Compound & Space group & Case & Functional & Remark & Near-Fermi-level density of states (DOS, window half-width ≈ 0.4 eV) [states/eV per atom] \\
\hline
Mg₅Au₃ & I4/mcm & substitutional Zn on the Au site (next to 10 Mg), 16.7% Zn & PBEsol+D3(BJ) & doubtful & 0.243 \\
CeCr₂CSi₂ & P4/mmm & neutral antisite C on the Si sublattice, 24-atom cell & HSE03 & - & 0.669 \\